Calculated properties

methylated amorphous SiO₂ as a model for SiOCH, with 2.8 Si–CH₃ nm⁻² and 1.4 OH nm⁻², reaction O-H* + AlMe3 → O-AlMe2* + CH4 (AlMe3 = trimethylaluminium), 1.45 nm² cell, gas at 10 Pa | transition-state theory on rev-vdW-DF2//r²SCAN+rVV10 (remark: this method missed its lab check on sticking probabilities; one patch of a glass that a learned potential made; the slab may have a lower form) | base-10 logarithm of the per-site net rate in s⁻¹ at 150 °C, assuming no competing reactions 4.4 | base-10 logarithm of the per-site net rate in s⁻¹ at 250 °C, assuming no competing reactions 3.8 | base-10 logarithm of the per-site net rate in s⁻¹ at 350 °C, assuming no competing reactions 3.2 | base-10 logarithm of the per-site net rate in s⁻¹ at 450 °C, assuming no competing reactions 2.6
amorphous Si₃N₄, surface groups: 4.3 NH₂/nm² + 4.3 NH/nm², reaction N-H* + Ru(PhEt)(Et-chd) → N-Ru(Et-chd)(PhEt·H)* (Ru(PhEt)(Et-chd) = (1-ethyl-1,4-cyclohexadiene)(ethylbenzene)ruthenium) at a full inhibitor layer of acetic acid (bound by AcOH + NH2* → C2H3O2* + NH3; 4.3 per nm²), 1.16 nm² cell, gas at 10 Pa | transition-state theory on optB88-vdW//r²SCAN+rVV10 (remark: not checked against measurements; crowded by its periodic images; its edge-sharing tetrahedra may be unusually reactive; one patch of a glass that a learned potential made; the product can fall back, so it assumes a further step that takes 1 s; the slab has a lower form; with estimated vibrations) | base-10 logarithm of the per-site net rate in s⁻¹ at 150 °C, assuming no competing reactions -34.1 | base-10 logarithm of the per-site net rate in s⁻¹ at 250 °C, assuming no competing reactions -30.5 | base-10 logarithm of the per-site net rate in s⁻¹ at 350 °C, assuming no competing reactions -28.2